Calculated properties

DFT-HSE06 gives a complex of an oxygen-site vacancy and a fluorine dopant on an oxygen site (VO–FO) in θ-Al<sub>2</sub>O<sub>3</sub> (No. 12) (charge 0, spin 1/2, on the O site with 3 Al at a mean 1.83 Å and the O site with 3 Al at a mean 1.79 Å, about C1 symmetry, nucleus: Al with 3 O at 1.78 to 1.84 Å and 1 Al at 2.46 Å, 2.46 Å from the atom with the most spin) (remark: the isotropic part lacks core polarization) a principal ²⁷Al hyperfine value (smallest in size) of 252 MHz, a principal ²⁷Al hyperfine value (middle in size) of 261 MHz and a principal ²⁷Al hyperfine value (largest in size) of 315 MHz.
DFT-HSE06 gives a complex of a titanium dopant on an aluminum site and a silicon dopant on an aluminum site (TiAl–SiAl) in Al1 N1 (charge -1, spin 3/2, about C1 symmetry, nucleus: Al with 4 N at 1.82 to 1.91 Å, 3.32 Å from the atom with the most spin) (remark: the isotropic part lacks core polarization) a principal ²⁷Al hyperfine value (smallest in size) of 8.67 MHz, a principal ²⁷Al hyperfine value (middle in size) of 8.80 MHz and a principal ²⁷Al hyperfine value (largest in size) of 10.0 MHz.